Simulation summary

Compound, Case, Functional, Remark, Result
amorphous In-Zn mixed oxide with a molar In-to-Zn ratio of 5:1, "In atom (bonded to 5 O; 3.60 Å from the defect) at an O vacancy (charge +2; the missing O was bonded to 2 In and 1 Zn; nearest metals Zn at 2.3 Å, In at 2.3 Å, In at 2.5 Å, Zn at 3.0 Å and Zn at 3.1 Å)", DFT (r2SCAN), "not checked against measurements; a learned potential made the glass; without the cell's charged background, about 0.2 eV higher per unit of positive charge; with the core hole its sign may differ", "initial-state In 1s core-level binding energy shift relative to the In average in the defect-free film 0.37 eV; ΔE_B(In 1s, initial state) with respect to the same site in the defect-free cell 0.22 eV"
amorphous In-Zn mixed oxide with a molar In-to-Zn ratio of 1:1, "O atom (bonded to 3 In and 1 Zn; to 4 In without the defect; 2.15 Å from the defect) at an O vacancy (charge +2; the missing O was bonded to 3 In and 1 Zn; nearest metals Zn at 1.8 Å, In at 2.5 Å, In at 2.7 Å, In at 2.7 Å and Zn at 3.0 Å)", LAK on r2SCAN geometries, "such values missed their lab check; a learned potential made the glass; includes a lasting rearrangement of the glass; the sign means little, as η is near 1", electric quadrupole coupling constant C_Q of the O-17 nucleus 1.04 MHz
a CuInP2S6-type monolayer of CuAlP2S6, "in a form with no polar shift, on the polar form's lattice", HSE06 on r2SCAN+rVV10 geometries, not checked against measurements, E_rel (reference: polar phase) 143.46 meV per 10-atom cell
β-Si3N4(0001) slab whose surface carries 6.0 F atoms and 6.0 NH species per nm², "reaction Si* + F* + Htfac(g) → Si(tfac)* + HF(g) (tfac = trifluoroacetylacetonate) at a top Si atom (originally bonded to 3 N and 1 F), A = 1.50 nm² per surface cell", HSE06-D3(BJ)//r2SCAN+rVV10, not checked against measurements, ΔE_uptake of the ligand 0.49 eV